First-principles data

| Compound | Case | Method | Remark | Impurity segregation energy at the preferred site with respect to an interstitial position in bulk Mo (negative = exothermic) [eV] |
|---|---|---|---|---|
| Mo(110)/double-layer graphene coincidence interface containing C | 1.12 nm² per solute atom, 16:22 coincidence of surface unit cells, 6.2° in-plane rotation, strain in graphene of -0.1% and -2.6% | r2SCAN+rVV10 | not checked against measurements; an idealized interface, with no sites tried inside the graphene | -1.84 |